## HfPd5In4 [P4/mmm], neutral In vacancy (next to 6 In and 8 Pd), 40-atom cell
r2SCAN meta-GGA results
density of states within about 0.4 eV of the Fermi level: 0.398 states/eV per atom